DFT results

Q: What does r2SCAN on r2SCAN+rVV10 geometries give for a free-standing (101) slab of polar orthorhombic (Pca21) Hf0.5Zr0.5O2 with 8 cation layers (polar direction c, Hf/Zr/Hf/Zr plane sequence, each surface loses 3 O and gains as many NH per 37 Å² cell) (remark: not checked against measurements)?
A: The bulk energy of the parent phase with respect to monoclinic P21/c bulk is 54.6 meV per cation.

Task: estimate the HSE06 on r2SCAN geometries result for an In atom (with a share of the trapped electrons; neighbours O at 2.21, 2.25, 2.30, 2.39 and 2.42 Å; nearest metal In at 2.87 Å; 2.76 Å from the defect) at interstitial H (charge -1; as a hydroxyl; nearest metals Ga at 2.3 Å, Zn at 2.6 Å, In at 2.8 Å, In at 2.8 Å and Zn at 2.9 Å) in low-density a-InGaZnO4 model with ρ = 5.53 g·cm⁻³ (remark: such values missed their lab check, which had only other elements; a learned potential made the glass; it may ionize in a larger cell; metals trap two of the electrons, and in HSE06 such forms are almost never as stable as charge +1; includes a lasting rearrangement of the glass).
Answer: QCC C_Q for In-115 -225 MHz and quadrupolar asymmetry 0.39

Q: What does HSE06 ΔSCF on r2SCAN geometries give for an aluminum substitutional (Al_Ge) in diamond-cubic germanium (at the measured lattice, charge -1, atom: Ge with 1 Al at 2.44 Å and 3 Ge at 2.44 Å, 2.4 Å from the defect) (remark: such values missed their lab check; one k-point can split like atoms by about 0.3 eV)?
A: The ΔEB(Ge 2p) relative to the perfect crystal is -0.61 eV.

Task: estimate the ωB97M-V/SMD//B3LYP-D4 with no outer waters result for the aqueous conversion of [Ce(H2O)8]³⁺ (square antiprismatic, doublet) to [Ce(H2O)9]³⁺ (tricapped trigonal prismatic, doublet) (mass-balanced with liquid-phase water) (remark: not checked against measurements).
Answer: standard Gibbs energy change (ΔG°, 25 °C) -2.5 kJ mol⁻¹

Task: estimate the optB88-vdW//r2SCAN+rVV10 result for the reaction C4H10O3P* + H2O → BuPO3H2 + OH* at a full inhibitor layer of butylphosphonic acid (bound by BuPO3H2 + OH* → PC4H10O3* + H2O; 3.3 per nm²) on amorphous HfO2 with 6.7×10¹⁴ OH/cm² (surface cell area 1.19 nm²) (remark: r2SCAN+rVV10 missed its lab check on layers' densities and losses; one patch of a glass that a learned potential made).
Answer: reaction energy with the products still adsorbed, referenced to the separated reactants -0.08 eV, reaction energy including product desorption, relative to the separated reactants 2.25 eV and byproduct desorption energy, E_des 2.32 eV

Task: estimate the r2SCAN+rVV10 result for atomic H adsorbed on α-cristobalite SiO2(101) with 4.9 Si-H per nm² (surface coverage 0.61 /nm²) (remark: at best metastable, as a reacted form is lower in r2SCAN+rVV10).
Answer: deformation energy of the substrate 0.00 eV, interaction energy of the deformed adsorbate and surface -0.08 eV, ΔEc,nl on adsorption (nonlocal dispersion term) -0.03 eV, ΔZPVE upon adsorption 0.03 eV and highest normal-mode wavenumber of the adsorbate in the harmonic approximation 202 1/cm

Q: What does r2SCAN + a Boltzmann size-effect model give for CsCl-type MgRh (Pm-3m) ((111) top surface, current in that plane and perpendicular to [10-1], single crystal with fully diffuse surfaces) (remark: not checked against measurements; its bulk resistivity comes from a calculation that missed its lab check)?
A: The ρ(295 K) of a square wire, w = h = 5 nm is 18.8 micro-ohm cm, the ρ(295 K) of a square wire, w = h = 10 nm is 11.6 micro-ohm cm and the ρ(295 K) of a square wire, w = h = 20 nm is 7.88 micro-ohm cm.

Q: What does DFT (r2SCAN) give for D011 Al3Ni (crystal structure from r2SCAN, cell edges c, a, b in order of increasing length)?
A: The areal ballistic conductance for transport normal to the (111) plane is 0.487 ×10¹⁵ S/m².

Task: estimate the HSE06 on r2SCAN+rVV10 geometries result for P-substituted 2H-WS2 (P63/mmc, 2.08% of S replaced, N_P = 7.7×10²⁰ cm⁻³) (ordered uncharged dopants in a bulk layered crystal, r2SCAN+rVV10-optimized lattice of the undoped material, spin-orbit effects ignored) (remark: this method missed its lab check).
Answer: theoretical change in Eg on adding as many holes to the undoped host in jellium -0.039 eV, conductivity effective mass of the undoped host with an equal hole concentration in jellium 0.720 mₑ and unscreened free-carrier plasma energy of the dopant-free host under p-type jellium doping to the same carrier concentration 1.21 eV

Task: estimate the DFT (r2SCAN) result for a periodically ordered alloy containing 1 As_Si per 32 Si lattice sites in Si (silicon) (No. 227) (charge-neutral Si31As cell with I-43m symmetry, sheared on the (111) plane in the [11-2] direction, remaining stresses relaxed to zero).
Answer: true (Cauchy) shear stress when sheared by 21% 7.60 GPa, true (Cauchy) shear stress when sheared by 24.5% 8.28 GPa, true (Cauchy) shear stress when sheared by 28% 8.75 GPa, true (Cauchy) shear stress when sheared by 31.5% 8.82 GPa, true (Cauchy) shear stress when sheared by 35% 8.98 GPa and true (Cauchy) shear stress when sheared by 38.5% 9.06 GPa

Q: What does DFT-PBEsol give for a 6-atom Co cluster on bare RuO2(110) (unreacted with the surface) (remark: the same calculation in r2SCAN+rVV10 missed its lab check; the slab's magnetism may be an artefact)?
A: The energy of the heaped or upright form less the flat-lying form is -0.11 eV.

Q: What does r2SCAN-D4//ωB97X-D3(BJ) give for gaseous CHFI (name: fluoroiodomethyl radical) (remark: not checked against measurements)?
A: The VIE is 8.67 eV, the EA_vert is 0.20 eV, the electron affinity E(optimized neutral) − E(optimized anion) is 1.41 eV and the VDE (anion) is 2.40 eV.